First-principles data

We ran PBEsol on O impurity at the (112̄1) symmetric tilt boundary with [11̄00] tilt axis in hexagonal close-packed Ru (1 solute atom per 0.84 nm²) (remark: the same calculation in r2SCAN missed its lab check) and found that its energy change on moving the solute from an interstitial site in bulk Ru to the most stable segregation site is -0.64 eV.